ωB97M-V/SMD//B3LYP-D4 with no outer waters gives the aqueous [MoO3(H3SiO4)]⁻ ion (tetrahedral, singlet, ligand bound by 1 O, protonated at O ×3; ligand, in any protonation state: silicate) an intrinsic atomic orbital charge on Mo of 1.88 e, an intrinsic atomic orbital charge on the H3SiO4 ligand of -0.49 e, a mean intrinsic atomic orbital charge per oxo ligand of -0.80 e and an intrinsic atomic orbital charge on the most positive H of 0.425 e.